Computed values

Re substituting for Mo at the Σ9 (114)[1-10] symmetric tilt grain boundary in bcc Mo, one Re atom per 0.21 nm² of boundary, pulled along its normal at 0 K with the lateral lattice held, 36-site bicrystal 4.5 Å across at its narrowest with boundaries 14 Å apart, strain counted from the clean bicrystal's length, tension positive by PBEsol (remark: not fully relaxed) -> normal stress (at 15% strain) 22.0 GPa
fcc Cu Σ5(310)[001] symmetric tilt grain boundary with substitutional Pb, areal density of 1 Pb per 0.20 nm² of interface, extension normal to the interface at 0 K, in-plane cell vectors frozen, 40-site bicrystal, minimum width 3.6 Å, interfaces 12 Å apart, strain relative to the Pb-free bicrystal length, tensile stress positive by r2SCAN -> normal stress (at 15.75% strain) 10.1 GPa, normal stress (at 16.5% strain) 10.1 GPa, normal stress (at 18% strain) 10.2 GPa